{"formula": "tetragonal AgRhW2", "sg": "#139", "xc": "DFT-PBEsol", "energy of formation [eV/atom]": 0.4}
{"formula": "Mg2CdZnSe2S2", "sg": "C2", "xc": "DFT-r2SCAN", "energy of formation [eV/atom]": -1.2}
{"formula": "orthorhombic ZnCdMgO3", "sg": "#44", "xc": "DFT-r2SCAN", "computed smallest direct gap [eV]": 1.208}
{"formula": "orthorhombic Ta4Nb4SiGe3", "sg": "#38", "xc": "DFT-PBEsol", "remark": "without LO-TO splitting", "top optical phonon [cm-1]": 378}